Simulation summary

compound  case  method  remark  E_form, charge state +1 [eV]
substitutional Cl at the O site in a-InGaZnO with In:Ga:Zn = 4:2:3  O site, originally CN = 3 with r(O–In) = 2.05, 2.10, 2.11 Å, E_C − E_F = 0, w.r.t. ½Cl2 and ½O2  HSE06 (relaxed in HSE06)  a learned potential made the glass; not checked against measurements; one site in one model  1.78